With PET-OMat-S (machine-learned potential), we obtain for InAlPAs in R3m an enthalpy of formation of -0.34 eV per atom.
Calculations on AlInN8Sc4Y2 in Fmmm with MACE-MPA-0 (machine-learned potential) yield an enthalpy of formation of -1.44 eV per atom.
Calculations on Te3Y in Cmcm with rev-vdW-DF2 (remark: doubtful: it includes the strain energy of another functional's geometry) yield an enthalpy of formation of -0.96 eV per atom.
With DFT-PBE, we obtain for MgZnSi2O6 in R3 an enthalpy of formation of -2.33 eV per atom.
Calculations on BrIIn2 in Amm2 with rev-vdW-DF2 yield an enthalpy of formation of -0.79 eV per atom.
With DFT (LDA), we obtain for an isolated sheet of Se4SnTa in P2/m (1 layer) (remark: doubtful: it includes the strain energy of another functional's geometry) an enthalpy of formation of -0.46 eV per atom.
Calculations on Al6AsP4Sb in Cm with DFT-r2SCAN (remark: doubtful: it includes the strain energy of another functional's geometry) yield an enthalpy of formation of -0.61 eV per atom.
Calculations on HfTaSi2 in R-3m with DFT-PBEsol yield an enthalpy of formation of -0.35 eV per atom.